## InGa7Se5S3, sheet
MACE-MPA-0 (machine-learned potential) results
enthalpy of mixing from the two-dimensional end members In₈Se₅S₃ and Ga₈Se₅S₃ of the same structure type: 9.038 meV per atom